formula  space group  system  functional  result  experimental value
CdZn$_{5}$SSe$_{5}$  Cm  neutral $\mathrm{Vac_{Zn}}$ defect (site 5 of 5), periodic cell with 36 atoms  DD-r2SCANH  theoretical width of the largest electronic gap close to E$_{F}$ 2.042 eV  -
Cd$_{2}$HgSe$_{2}$Te  Imm2  -  DFT-HSE06  theoretical width of the largest electronic gap close to E$_{F}$ 0.712 eV; theoretical HOMO-LUMO gap 0.712 eV  -
ordered Si$_{0.5}$Ge$_{0.5}$  P3m1  $\mathrm{As_{Ge}}$ defect (site 1 of 3), 1 out of 12  DFT-r2SCAN  theoretical width of the largest electronic gap close to E$_{F}$ 0.479 eV; theoretical HOMO-LUMO gap 0.000 eV  Si0.5Ge0.5 (alloy, amorphous): optical gap 1.45 eV (film, hydrogenated a-Si,Ge:H, about 50 at.% Ge, glow discharge, Tauc plot)
NaInTiF$_{6}$  P312  -  RS-DDH  theoretical width of the largest electronic gap close to E$_{F}$ 5.229 eV; theoretical HOMO-LUMO gap 5.229 eV  -
ScIn3Ga4N8  Pm  Hg substituting for In (site 2 of 3), 1 in 6  DFT-HSE06  theoretical width of the largest electronic gap close to E$_{F}$ 1.273 eV; theoretical HOMO-LUMO gap 0.000 eV  -
AgHg$_{2}$I$_{5}$  P1  neutral $\mathrm{I_{i}}$ defect, periodic cell with 32 atoms  DSH  theoretical width of the largest electronic gap close to E$_{F}$ 1.609 eV; total magnetization of the cell 1 Bohr magnetons; maximum site-projected spin moment 0.283 Bohr magnetons  -
InAl$_{2}$BP$_{4}$  R3m  neutral $\mathrm{Vac_{B}}$ defect, periodic cell with 32 atoms  DFT-HSE06  theoretical width of the largest electronic gap close to E$_{F}$ 0.264 eV; theoretical HOMO-LUMO gap 0.000 eV; total magnetization of the cell 1 Bohr magnetons; maximum site-projected spin moment 0.183 Bohr magnetons  -
ordered CdSe$_{0.625}$Te$_{0.375}$  P3m1  neutral $\mathrm{Vac_{Se}}$ defect (site 3 of 5), periodic cell with 48 atoms  DFT-r2SCAN  theoretical width of the largest electronic gap close to E$_{F}$ 0.725 eV; theoretical HOMO-LUMO gap 0.725 eV  -